r²SCAN+rVV10 gives the Re4AsS8Br2(001) surface (space group P-1) an IP of 6.06 eV.